First-principles data

Task: estimate the GGA-PBEsol result for ordered Hf₀.₅Zr₀.₅N (space group #187).
Answer: c33 557.9 GPa, c44 127.7 GPa, VRH Poisson's ratio 0.249, longitudinal acoustic velocity (polycrystalline average) 6.782 km s⁻¹, transverse sound velocity vt of the polycrystalline aggregate 3.922 km s⁻¹ and Debye temperature from elastic constants 572.6 K

In experiments on Zr0.5Ti0.5O2 (orthorhombic, Pbcn), the density is 5.15 g/cm³ (theoretical density from unit cell).
Task: estimate the LDA result for ordered Zr₀.₅Ti₀.₅O₂ (space group #119).
Answer: lattice constant a 3.860 Å, lattice parameter c 10.07 Å, crystal density 4.493 g/cc, mean nearest-neighbor separation 1.965 Å, d_min(Ti–first shell) 1.950 Å and longest Ti–X distance (X = first-shell neighbor) 1.963 Å